Calculated properties

DFT-r2SCAN run on Pd8Al [I4/mmm, #139] finished: mean Pd Bader volume = 15.7 Å3, mean Al Bader volume = 6.6 Å3
r2SCAN+U run on Sr13Mn8O30 [P-1] finished: mean Sr Bader volume = 16.4 Å3, mean Mn Bader volume = 6.6 Å3, mean O Bader volume = 13.8 Å3
r2SCAN+U run on K5NaCe2(SO4)6 [C2/m, #12] finished: mean K Bader volume = 19.4 Å3, mean Na Bader volume = 8.2 Å3, mean Ce Bader volume = 17.0 Å3, mean S Bader volume = 3.5 Å3, mean O Bader volume = 15.8 Å3
DFT-r2SCAN run on Mg4Pt3Au [R-3m, #166] finished: mean Mg Bader volume = 5.2 Å3, mean Pt Bader volume = 27.0 Å3, mean Au Bader volume = 26.0 Å3
DFT-r2SCAN run on ZrTi5Al3 [P6_3/mcm, #193] finished: mean Zr Bader volume = 17.1 Å3, mean Ti Bader volume = 14.0 Å3, mean Al Bader volume = 22.7 Å3
DFT-r2SCAN run on MgNiIrIn [F-43m] finished: mean Mg Bader volume = 5.2 Å3, mean Ni Bader volume = 15.1 Å3, mean Ir Bader volume = 25.0 Å3, mean In Bader volume = 15.7 Å3
DFT-r2SCAN run on Sr5V3O12Cl [P63/m] finished: mean Sr Bader volume = 17.1 Å3, mean V Bader volume = 7.5 Å3, mean O Bader volume = 16.1 Å3, mean Cl Bader volume = 29.0 Å3
r2SCAN+rVV10 run on Hg3Te2Cl2 [I2_13, #199] finished: mean Hg Bader volume = 25.1 Å3, mean Te Bader volume = 34.7 Å3, mean Cl Bader volume = 28.6 Å3